Q: What does r2SCAN+U+rVV10 give for triclinic CuOs<sub>2</sub>F<sub>12</sub> in #2?
A: The formation enthalpy is -2.0 eV per atom.

Task: estimate the DFT-r2SCAN result for orthorhombic Pd<sub>3</sub>Au<sub>2</sub>Zn in #65.
Answer: formation enthalpy -0.3 eV per atom

Task: estimate the r2SCAN+rVV10 result for BaIn2SnBi2 in Pmc21.
Answer: formation enthalpy -0.3 eV per atom

Task: estimate the DFT-r2SCAN result for cubic Rh<sub>3</sub>Bi in #221.
Answer: formation enthalpy 0.0 eV per atom

Task: estimate the r2SCAN+rVV10 result for monoclinic XeF<sub>3</sub> in #14.
Answer: formation enthalpy -0.7 eV per atom

Task: estimate the DFT-r2SCAN result for YbPt4Hg in F-43m.
Answer: formation enthalpy -0.7 eV per atom

Q: What does r2SCAN+U give for orthorhombic LiCuNpO<sub>4</sub> in #74?
A: The formation enthalpy is -2.2 eV per atom.

Task: estimate the DFT-r2SCAN result for orthorhombic Zr<sub>3</sub>PdO in #63.
Answer: formation enthalpy -1.5 eV per atom

Q: What does DFT-r2SCAN give for hexagonal Mg<sub>2</sub>Ag<sub>5</sub>Zn<sub>2</sub> in #187?
A: The formation enthalpy is -0.1 eV per atom.

Task: estimate the DFT-r2SCAN result for orthorhombic Sr<sub>2</sub>ZnMoN<sub>4</sub> in #59.
Answer: formation enthalpy -0.8 eV per atom

Q: What does DFT-r2SCAN give for tetragonal YSeS in #139?
A: The formation enthalpy is -1.9 eV per atom.

Task: estimate the r2SCAN+rVV10 result for orthorhombic La<sub>2</sub>AgSe in #63.
Answer: formation enthalpy -1.2 eV per atom

Q: What does r2SCAN+rVV10 give for triclinic C<sub>9</sub>H<sub>7</sub>CrNO<sub>3</sub> in #2?
A: The formation enthalpy is -0.3 eV per atom.

Task: estimate the DFT-r2SCAN result for BaSrH3Br in P3m1.
Answer: formation enthalpy -1.1 eV per atom

Task: estimate the r2SCAN+rVV10 result for monoclinic Ba<sub>2</sub>ZnPN in #11.
Answer: formation enthalpy -0.9 eV per atom

Task: estimate the r2SCAN+rVV10 result for orthorhombic PbIn<sub>4</sub>S<sub>7</sub> in #31.
Answer: formation enthalpy -0.7 eV per atom

Task: estimate the DFT-r2SCAN result for monoclinic VWAs<sub>4</sub> in #8.
Answer: formation enthalpy -0.3 eV per atom

Task: estimate the DFT-r2SCAN result for Rb4AgPu3O12 in Im-3m.
Answer: formation enthalpy -2.3 eV per atom

Task: estimate the DFT-r2SCAN result for orthorhombic CsLi<sub>3</sub>Y<sub>2</sub>S<sub>5</sub> in #63.
Answer: formation enthalpy -2.0 eV per atom

Task: estimate the DFT-r2SCAN result for tetragonal MgZrIr<sub>2</sub> in #123.
Answer: formation enthalpy -0.8 eV per atom

Task: estimate the DFT-r2SCAN result for tetragonal MgAgIn<sub>14</sub> in #123.
Answer: formation enthalpy 0.0 eV per atom

Q: What does DFT-r2SCAN give for tetragonal Ti<sub>2</sub>RuPdSb<sub>2</sub> in #122?
A: The formation enthalpy is -0.7 eV per atom.

Q: What does DFT-r2SCAN give for orthorhombic FePd<sub>4</sub>Au in #47?
A: The formation enthalpy is -0.1 eV per atom.

Task: estimate the DFT-r2SCAN result for triclinic Na<sub>4</sub>MoO<sub>2</sub>N<sub>2</sub> in #2.
Answer: formation enthalpy -1.3 eV per atom

Task: estimate the DFT-r2SCAN result for orthorhombic Zr<sub>3</sub>Rh<sub>4</sub>Ge<sub>4</sub> in #71.
Answer: formation enthalpy -0.9 eV per atom

Task: estimate the DFT-r2SCAN result for cubic KCaHfSbO<sub>6</sub> in #216.
Answer: formation enthalpy -2.7 eV per atom

Task: estimate the DFT-r2SCAN result for monoclinic Ca<sub>3</sub>RuC<sub>4</sub> in #12.
Answer: formation enthalpy -0.2 eV per atom

Q: What does DFT-r2SCAN give for cubic La<sub>20</sub>Cr<sub>8</sub>C<sub>12</sub>Te<sub>7</sub> in #225?
A: The formation enthalpy is -0.8 eV per atom.

Q: What does DFT-r2SCAN give for tetragonal Pd<sub>5</sub>Au<sub>2</sub>Al in #139?
A: The formation enthalpy is -0.4 eV per atom.

Task: estimate the DFT-r2SCAN result for monoclinic Sr<sub>2</sub>YVO<sub>6</sub> in #12.
Answer: formation enthalpy -3.2 eV per atom

Task: estimate the r2SCAN+rVV10 result for SrEuCl4 in P4/mmm.
Answer: formation enthalpy -2.9 eV per atom

Task: estimate the r2SCAN+rVV10 result for Y6RhAs2 in P-62m.
Answer: formation enthalpy -1.0 eV per atom